## short-circuited Al(001)/PbTiO3(001)/Al(001) capacitor with a tetragonal P4mm film, 16 cation planes thick, ending in TiO2 below and PbO above, fcc Al strained to fit the film, abrupt single-domain model, polarized away from the top interface, planes counted from the interface that the polarization points away from
r2SCAN+rVV10 results
remark: not checked against measurements; an electrode reconstructed
layer-averaged cation Bader charge (cation layer 13): 1.42 e
layer-averaged cation Bader charge (cation layer 14): 2.26 e
layer-averaged cation Bader charge (cation layer 15): 1.42 e
layer-averaged cation Bader charge (cation layer 16): 1.87 e

## short-circuited Cr(001)/PbZr0.5Ti0.5O3(001)/Cr(001) capacitor with a tetragonal P4mm film, 17 cation planes thick, ending in PbO, ordered alloy, bcc Cr strained to fit the film, abrupt single-domain model, planes counted from the interface that the polarization points away from
r2SCAN+rVV10 results
remark: not checked against measurements
layer-averaged cation Bader charge (cation layer 13): 1.40 e
layer-averaged cation Bader charge (cation layer 14): 2.45 e
layer-averaged cation Bader charge (cation layer 15): 1.39 e
layer-averaged cation Bader charge (cation layer 16): 2.43 e
layer-averaged cation Bader charge (cation layer 17): 0.53 e